DFT results

[PET-MAD-S 1.6 (machine-learned potential)] ordered Nb5Mo0.5W0.5 in C2/m: polycrystalline transverse sound velocity = 1.569 km s⁻¹, elastic Debye temperature θD = 203.0 K
[MACE-MPA-0 (machine-learned potential)] TiV5Pd3 in Fmm2 (remark: doubtful: it relaxed to a cell whose proportions differ from the given one's by over 8%): polycrystalline transverse sound velocity = 2.305 km s⁻¹, elastic Debye temperature θD = 317.3 K